First-principles data

formula, space group, method, average volume per atom [Å3/atom]
LaSc, P3̄m1, r²SCAN+SOC, 30.8